First-principles data

DFT-HSE06 run on CaTiP2O8 in C2/m finished: theoretical VBM–CBM gap = 4.07 eV